Calculated properties

crystal, system, theory, remark, transition-state energy relative to the gas-phase reactant [eV]
CH3CH2OH(ads) → CH3CH2O(ads) + H(ads) on Ru(0001) at a CH2CHCHCH2 precoverage of 2.0 nm⁻², periodic surface cell of 1.02 square nanometres, r2SCAN+rVV10//rev-vdW-DF2, the same calculation in rev-vdW-DF2 missed its lab check on clean surfaces' barriers; any barrier to entering the layer is left out, -0.17
reaction Rh(MeCp)(chd)* → Rh(cyclo[C(CH2)CHCHCHCH])(chd)* + H* on Rh(111) precovered with 10.2 H per nm², "1.57 nm² cell, chd: 1,3-cyclohexadiene", rev-vdW-DF2, this method missed its lab check on clean surfaces' barriers; any barrier to entering the layer is left out, -0.79